When the antipolar Pbca phase of HfO₂ with 6.25% of the cations replaced by Y, another 3.12% by Ce and 1.56% of the O atoms removed for charge compensation (stress-free, one quasi-random Hf29Y2CeO63 cell) is calculated with LDA (remark: not checked against measurements), the theoretical energy gap (counting any defect levels) is 1.89 eV.

When Lu-doped wurtzite GaN with Lu on 41.7% of cation sites (stress-free, one quasi-random Ga28Lu20N48 cell) is calculated with r²SCAN+rVV10 (remark: the same calculation in HSE06 missed its lab check), the theoretical energy gap (counting any defect levels) is 2.40 eV.

We ran HSE06 on r²SCAN+rVV10 geometries on the 180° domain wall on (110) in polar orthorhombic (Pca21) Hf0.5Zr0.5O2 (with the tetragonal pattern kept and the polar layers in register, cations ordered in planes that alternate along a) (remark: not checked against measurements) and found that its theoretical energy gap (of a single domain, on the supercell's k-mesh) is 5.75 eV, its theoretical energy gap (with the walls, on the supercell's k-mesh) is 5.72 eV, its ΔEv (relative to single domain) is 0.05 eV and its conduction band offset relative to a single domain is 0.02 eV.

We ran DD-PBE0 on r²SCAN+rVV10 geometries on perovskite CaTiO3 with 1 Ti vacancy and 2 O vacancies in 8 formula units (lowest arrangement found, stress-free, space group P1) (remark: not checked against measurements) and found that its theoretical energy gap is 3.87 eV.

We ran HSE06 on r²SCAN+rVV10 geometries on the 180° domain wall on (010) in polar orthorhombic (Pca21) ZrO₂ (with the tetragonal pattern reversed and the polar layers in register, which is locally Pbca, strained across the polar axis by 0% along a and +3% along b) (remark: not checked against measurements) and found that its theoretical energy gap (of a single domain, on the supercell's k-mesh) is 5.44 eV, its theoretical energy gap (with the walls, on the supercell's k-mesh) is 5.31 eV, its ΔEv (relative to single domain) is -0.01 eV and its conduction band offset relative to a single domain is -0.14 eV.

We ran r²SCAN+rVV10 on rock-salt AlN doped with 16.7 at.% Lu (cation basis) (stress-free, one quasi-random Al40Lu8N48 cell) (remark: the same calculation in HSE06 missed its lab check) and found that its theoretical energy gap (counting any defect levels) is 2.38 eV.

When (Be, O)-codoped Al₀.₇₅Sc₀.₂₅N in the layered hexagonal structure (buckling fixed at zero, 4.17% cation and 4.17% anion substitution, respectively) (stress-free, one quasi-random Al34Sc12Be2N46O2 cell) is calculated with HSE06 on r²SCAN+rVV10 geometries (remark: this method missed its lab check), the theoretical energy gap (counting any defect levels) is 3.13 eV.

We ran DD-PBE0 on r²SCAN+rVV10 geometries on perovskite SrTiO3 ((001) film clamped to the lattice of SrIrO3, space group Ima2) (remark: not checked against measurements) and found that its theoretical energy gap is 3.58 eV.